At the PBEsol on HSE06 geometries level, F on O's site next to Ti on Hf's site in HfO2 [Pca21] (charge -1, spin 1, on the O site with 3 Hf at a mean 2.10 Å, about C1 symmetry, nucleus: Ti with 6 O at 2.16 to 2.39 Å and 1 F at 2.20 Å, part of the defect and with the most spin) (remark: not checked against measurements; the electron may be partly the host's own) shows a quadrupole coupling eQVzz/h of ⁴⁷Ti of -23.9 MHz. At the r2SCAN on HSE06 geometries level, a technetium-on-titanium substitution (Tc_Ti) in rutile TiO2 [P4_2/mnm] (charge +1, spin 1, about C2 symmetry, nucleus: Ti with 6 O at 1.88 to 2.03 Å, 3.01 Å from the atom with the most spin, mean of 2 alike) (remark: not checked against measurements) shows a quadrupole coupling eQVzz/h of ⁴⁷Ti of -17.5 MHz.